Computed values

formula, symmetry, case, method, result, observed
rhombohedral Ba7Nb2O12, "R32, rhombohedral", -, DFT-HSE06, calculated direct band gap 4.59 eV, -
alpha-stannous sulfide, -, -, DFT-HSE06, calculated direct band gap 1.48 eV; bandgap calculated with spin–orbit coupling (SOC) 1.16 eV, "smallest direct gap = 1.3 eV (orthorhombic), band gap = 1.1 eV (orthorhombic, approximate)"
Zn3O2F2, I41md, no spin, DFT-HSE06, calculated direct band gap 3.27 eV; ρ 5.28 g/cc, -
orthorhombic B3AsO6, "P212121, orthorhombic", -, DFT-HSE06, calculated direct band gap 6.86 eV, -